orthorhombic thorium chromium sulfide ThCrS$_3$ (0 0 1) in Pnma (11.7 Å thick) was studied in DFT-r2SCAN (remark: not the ground state), where its calculated band gap equals 0.00 eV.
rhombohedral vanadium boride VB$_3$ (11$\bar{2}$0) in R$\bar{3}$m (7.3 Å thick) was studied in DFT-HSE06, where its calculated band gap equals 0.00 eV.
Within HSEsol, the (100) surface of Cs2CuAuCl2Br4 in I4/mmm (11.2 Å film) is found to have a calculated band gap of 1.51 eV.
Within HSE12, tetragonal PdTeI in P4$_2$/mmc is found to have a calculated band gap of 0.00 eV.